DFT results

1. TlCuBrI (space group P3m1): TM (remark: doubtful: it includes the strain energy of another functional's geometry) energy of formation -0.4 eV per atom
2. Ga2Al2N3P (space group R3m): SG4 (remark: doubtful: it includes the strain energy of another functional's geometry) energy of formation -0.6 eV per atom
3. Cs2PtCl4IBr (space group I4mm): hybrid DFT (HSE06) (remark: doubtful: it includes the strain energy of another functional's geometry) energy of formation -1.3 eV per atom
4. Li2MgSi (space group F-43m): WC energy of formation -0.3 eV per atom
5. LaScAl2O6 (space group P-3m1): MS0 (remark: doubtful: it includes the strain energy of another functional's geometry) energy of formation -3.3 eV per atom
6. CuAgAl2S3Te (space group Pm): PET-OMat-S (machine-learned potential) energy of formation -0.6 eV per atom
7. AgZnGaS3 (space group Cm): PET-OMAD-S (machine-learned potential) energy of formation -0.6 eV per atom
8. C11H15CuCl2N2O2 (space group P1): rVV10 (remark: doubtful: the cell isn't fully relaxed) energy of formation -0.3 eV per atom
9. Zr4MoIr3 (space group I4/mmm): DFT-PBEsol energy of formation -0.7 eV per atom
10. ZrTa2Al4 (space group I4/mmm): rSCAN energy of formation -0.4 eV per atom
11. K2AcBiS4 (space group P2/m): hybrid DFT (HSE06) energy of formation -1.4 eV per atom
12. MnPdCo3Ni3 (space group Amm2): PET-OMat-S (machine-learned potential) energy of formation 0.0 eV per atom
13. Ag2HgSbTe4 (space group I-42m): hybrid DFT (HSE06) (remark: doubtful: it includes the strain energy of another functional's geometry) energy of formation -0.1 eV per atom
14. manganese(III) sulfide (space group R-3c): DFT-PBEsol energy of formation -0.7 eV per atom
15. ordered Cd0.5Hg0.5Se0.875Te0.125 (space group Pmm2): SOGGA (remark: doubtful: it includes the strain energy of another functional's geometry) energy of formation -0.3 eV per atom
16. Sr2LiAl7 (space group P-4m2): hybrid DFT (HSE06) energy of formation -0.3 eV per atom